Si₃H₈* + I* → SiH₃SiH₂SiH₂* + HI* step on the (110) facet of tetragonal-phase MoSi₂ with Mo/Si termination by r²SCAN+rVV10//rev-vdW-DF2 (remark: the same calculation in rev-vdW-DF2 missed its lab check; an adsorbate has partly split) => activation energy Ea (reference: reactants adsorbed separately) 1.24 eV
hydroxylated α-cristobalite SiO₂(101) (single silanols, 4.9 OH/nm²), C atom (in C12H29O4Zr; bonded to H, O and 2 C; C-O 1.46 Å, C-C 1.51 Å) of reacted Zr(OiPr)4 (turned into C12H29O4Zr (with H from the slab, on O)), areal coverage of 0.61 per square nanometer by HSE06 ΔSCF on r²SCAN+rVV10 geometries (remark: its lab check passed, but had no case like this; other products may be lower) => binding energy Eb of the carbon 1s level with respect to the vacuum level of the surface without adsorbates (calibrated to one measured line) 292.09 eV
amorphous indium-gallium oxide (1:1 In:Ga), O atom (bonded to 3 In and 1 Ga at 2.08 to 2.25 Å), non-defective cell, melt-quench realization 6 by HSE06 on r²SCAN geometries (remark: such values missed their lab check; a learned potential made the glass; the sign means little, as η is near 1) => ¹⁷O C_Q -1.62 MHz
monoclinic ZnGaInO₄ (P2/m), substitutional nitrogen on the oxygen site neighboring an indium vacancy defect (NO–VIn), Ga and Zn ordered in rows, charge -1, spin 1/2, on the In site with 6 O at a mean 2.19 Å and the O site with 1 Ga and 3 In at a mean 2.15 Å, about C1 symmetry, nucleus: In with 6 O at 2.08 to 2.31 Å, 3.11 Å from the atom with the most spin by DD-PBE0 on HSE06 geometries (remark: this charge is never the stable one) => indium-115 quadrupole coupling constant eQV_zz/h 181 MHz, site spin magnetisation (Voronoi-cell integration) 0.002 electrons
O out-diffusion at the Ru(10-11) surface, oxygen at 1.5 atoms per nm², moving from its lowest energy minimum at depths of 2.15 to 4.3 Å to its lowest at depths up to 2.15 Å by rev-vdW-DF2 (remark: this method missed its lab check) => overall barrier height excluding zero-point energy 1.35 eV, ΔE_ZPE (transition state minus initial state) -0.04 eV, pre-exponential factor at 300 °C 9.4e+12 s⁻¹
amorphous Ga-Zn oxide (Ga:Zn = 2:1), O atom (bonded to 2 Ga and 1 Zn; 3.91 Å from the defect) at interstitial H (charge -1; as a hydroxyl; nearest metals Ga at 2.4 Å, Zn at 2.5 Å, Zn at 2.6 Å, Zn at 2.6 Å and Ga at 2.7 Å) by LAK on r²SCAN geometries (remark: such values missed their lab check; a learned potential made the glass; metals trap two of the electrons; includes a lasting rearrangement of the glass) => ¹⁷O C_Q 5.15 MHz
Zn2SnO4 (P4122) with F on 3.12% of the O sites (1.5×10²¹ cm⁻³), periodic array of neutral dopants, site beside 3 Zn and 1 Sn, at the undoped r2SCAN lattice, site symmetry 1, no spin-orbit coupling by TASK on r²SCAN geometries (remark: the same calculation in HSE06 missed its lab check; another form is close in energy, and other methods may prefer it) => calculated dopant-induced band-gap change ΔEg between host-derived band edges -0.105 eV
In₂O₃ in non-crystalline form, reaction In-O + CH3OH → In-OCH3 + H-O of one molecule with one In-O bond, one 2.12 Å bond taken as a low-product site, its attacked In bound to 6 O and its leaving O bound to 4 In at 94°, 94° and 115° to the bond by PBE0-D3(BJ) on r²SCAN+rVV10 geometries (remark: a learned potential made the glass) => calculated Γ-point band gap of the cell before the molecule is introduced 2.91 eV
bare (111)-oriented copper surface, N atom (bonded to C and Mo) of intact adsorbed Mo(NtBu)2(NMe2)2, areal coverage of 0.67 per square nanometer by r²SCAN on r²SCAN+rVV10 geometries => ground-state q_Bader(N) -1.11 e
TiSi2 (Fddd), cleavage on the (111) plane, C54 structure, axes b < a < c, cut between atomic planes 0.93 Å apart, with Si outermost on both sides by DFT-r2SCAN (remark: r2SCAN probably overstates the clean faces' magnetism) => largest magnetic moment on any atom after rigid separation by 2.6 Å 0.20 μB, largest magnetic moment on any atom after rigid separation by 3.6 Å 0.27 μB, maximum atomic moment m_max in the large-separation limit of rigid cleavage 0.30 μB
bare TiN (100) substrate, N atom (in C12H29N3Ta; bonded to 2 C and Ta, and to Ti of the surface) of the adsorbed product of the step Ta(NtBu)(NEt2)3 → Ta(NtBu)(NEt2)2* + NEt2*, areal coverage of 0.86 per square nanometer by r²SCAN ΔSCF on r²SCAN+rVV10 geometries (remark: its lab check passed, but had no case like this; the product may have lower forms; the hole is probably overscreened in this small cell) => binding energy of the N 1s photoemission line (zero at the Fermi level, calibrated using one measured line) 399.20 eV, XPS chemical shift of N 1s from the substrate component 1.98 eV, screening component of the substrate-referenced nitrogen 1s binding-energy shift 0.95 eV
Ir(111)/Pca2_1-Hf₀.₅Zr₀.₅O₂(111)/Ir(111) junction in short circuit, 6 cation planes thick, ordered alloy, fcc Ir strained to fit the film, abrupt single-domain model, polarization counted from cubic fluorite, with 1/2 O removed for each outermost cation at its top interface, polarized toward the top interface by PBEsol on r²SCAN+rVV10 geometries (remark: not checked against measurements; includes any change in the interface's reconstruction) => uncorrected ΔE_red (stoichiometric → reduced interface, vs. O₂ at 0 K) 2.92 eV per O removed
Al(N(CH3)2)2 adsorbed on Al-terminated D023-ZrAl3(110) by rev-vdW-DF2 => nearest surface Zr distance from adsorbate Al 2.68 Å, shortest aluminum-aluminum bond from adsorbate to surface 2.79 Å, nearest surface Al distance from adsorbate N 2.12 Å, r(Al–N) within the adsorbate 1.95 Å, r(C–N) within the adsorbate 1.48 Å
CdTe:Na (F-43m, N_Na = 4.5×10²⁰ cm⁻³, 3.12% of Cd sites), periodically repeated neutral impurity, at the pure host's r2SCAN+rVV10 lattice constants, SOC not included by LAK on r²SCAN geometries (remark: not checked against measurements) => distance of the Fermi level below the top of the valence band when as many holes are added to the undoped host's rigid bands 0.126 eV, rigid-band density of states at the Fermi level of the undoped host at the same hole concentration 5.5e+21 per eV per cm³
supported Mg_2 cluster on W(110) with a half-monolayer (2×1) adlayer of O in 3-fold hollows, putative ground state, reactive adsorption included by RPBE (remark: the same calculation in r2SCAN+rVV10 missed its lab check; it reacts with the surface, and a lower structure may well be missing) => binding energy per atom relative to isolated adatoms (positive = bound) 0.16 eV, per-atom energy with the bulk metal as zero -0.12 eV, mean adsorption energy per atom relative to free atoms (positive = exothermic) 1.45 eV
cubic Rh (Fm-3m), cleavage fracture on a (111) plane decorated with W_Rh substitutional defects, 4.0 W atoms/nm² (1 per 4 primitive surface cells), charge-neutral supercell, cleaved between atomic layers 2.19 Å apart by RPBE on rescaled r²SCAN geometries (remark: not checked against measurements; may be of another magnetic state) => relaxed cleavage energy (sum over both faces) 4.04 J/m^2